Relaxed structures from a DFT study of the reaction OH* + phenol → OPh* + H2O (surface group's replacement) on hydroxylated anatase TiO2(001), with 4.7 terminal OH per nm²

They can include metastable forms and reference structures, such as a clean host or a free molecule. Learned potentials proposed many of the starting structures, and made any amorphous part.

A slab (C6H16O78Ti36), relaxed in r2SCAN+rVV10 with the first 63 atoms held:
136
Lattice="11.3252 0 0 0 11.3252 0 0 0 27.5" pbc="T T F"
H 8.209 0.358 6
H 1.219 0.565 6.51
H 5.074 3.08 6.616
O 7.602 0.597 6.709
H 11.316 2.146 6.725
O 0.296 0.587 6.818
O 3.492 0.589 6.821
H 3.692 1.567 6.768
H 7.426 2.144 6.76
O 11.254 3.138 6.788
O 4.137 3.077 6.883
O 7.269 3.125 6.881
O 0.017 5.879 7.621
O 3.733 5.895 7.627
O 7.56 5.909 7.598
O 11.28 9.149 7.622
O 3.805 9.166 7.598
O 7.571 9.197 7.658
Ti 11.31 4.165 8.206
Ti 3.755 10.856 8.22
Ti 7.536 10.867 8.233
Ti 3.772 4.221 8.28
Ti 7.527 4.213 8.252
Ti 11.322 10.812 8.269
Ti -0.001 7.499 8.414
Ti 3.772 7.538 8.405
Ti 7.549 7.511 8.417
O 5.666 11.151 8.643
O 1.909 3.917 8.657
O 9.411 4.004 8.693
O 9.453 11.131 8.65
O 5.644 4.198 8.778
O 5.663 7.532 8.775
O 9.434 7.519 8.785
O 1.884 7.566 8.78
O 1.871 10.9 8.752
O 3.765 3.738 10.233
O 7.541 3.722 10.218
O 11.323 3.737 10.187
O 7.551 11.246 10.197
O 11.315 11.25 10.237
O 3.781 11.277 10.204
O 3.774 7.502 10.328
O 7.546 7.479 10.333
O 11.324 7.494 10.337
Ti 1.874 3.714 10.639
Ti 9.431 3.734 10.633
Ti 5.655 11.305 10.639
Ti 9.438 11.298 10.65
Ti 5.659 3.75 10.664
Ti 1.887 7.501 10.727
Ti 5.658 7.518 10.728
Ti 9.437 7.509 10.728
Ti 1.89 11.271 10.658
O 1.876 1.839 11.058
O 5.665 1.846 11.059
O 9.434 1.844 11.06
O 1.883 5.615 11.093
O 5.657 5.631 11.125
O 9.435 5.617 11.103
O 1.894 9.389 11.119
O 5.66 9.404 11.093
O 9.427 9.398 11.096
O 5.646 11.302 12.63
O 9.447 11.28 12.599
O 1.887 3.73 12.675
O 5.661 3.733 12.692
O 9.423 3.723 12.681
O 1.873 7.512 12.666
O 5.663 7.52 12.697
O 9.429 7.503 12.701
O 1.894 11.294 12.658
Ti 1.884 9.417 13.04
Ti 5.653 9.421 13.03
Ti 9.44 9.401 13.028
Ti 9.447 1.825 13.069
Ti 1.9 1.866 13.105
Ti 5.657 1.851 13.111
Ti 1.875 5.62 13.101
Ti 5.65 5.601 13.125
Ti 9.427 5.571 13.124
O 3.77 9.415 13.43
O 11.323 9.413 13.433
O 7.549 9.461 13.416
O 0.008 1.841 13.505
O 7.555 1.844 13.515
O 3.77 5.629 13.539
O 3.774 1.84 13.558
O 7.539 5.649 13.57
O 11.3 5.606 13.557
O 9.456 1.345 14.941
O 1.88 6.06 14.984
O 1.884 9.349 14.991
O 5.663 9.412 14.975
O 9.433 9.441 14.978
O 5.69 1.622 15.058
O 1.862 1.681 15.085
O 9.42 5.697 15.143
O 5.634 5.772 15.122
Ti 7.549 9.435 15.327
Ti 3.77 9.405 15.352
Ti 11.322 9.384 15.358
Ti 3.784 1.424 15.549
Ti 7.578 1.398 15.466
Ti 11.322 1.367 15.461
Ti 7.553 6.041 15.538
Ti 0.007 6.054 15.529
Ti 3.759 6.084 15.508
O 7.562 7.736 16.048
O 11.249 7.747 16.146
O 3.815 7.761 16.145
O 0.052 11.028 16.139
O 3.76 11.039 16.133
O 7.521 11.044 16.153
O 10.912 2.537 16.818
O 7.933 2.558 16.779
H 7.714 3.515 16.927
O 0.338 4.992 16.923
O 3.324 4.953 16.881
O 3.827 2.428 16.984
H 9.956 2.567 17.024
H 0.088 4.023 16.968
H 3.731 3.417 17.063
H 2.372 4.95 17.108
O 7.346 5.079 17.121
H 6.304 7.342 17.985
C 6.418 5.204 18.127
H 6.334 3.084 18.49
C 5.936 6.46 18.491
C 5.961 4.058 18.777
C 4.981 6.562 19.493
C 5.006 4.179 19.776
H 4.602 7.54 19.764
C 4.508 5.425 20.136
H 4.642 3.284 20.265
H 3.757 5.51 20.911
